First-principles data

In impurity at the Sigma 11 (113) symmetric tilt boundary about [11̄0] in fcc Rh, solute swapped for a Rh atom 2.3 Å from the plane of the boundary, one per 0.84 nm² of boundary area by DFT-r2SCAN (remark: this method missed its lab check) → segregation energy ΔE_seg from a bulk Rh substitutional site (negative if bound) 0.01 eV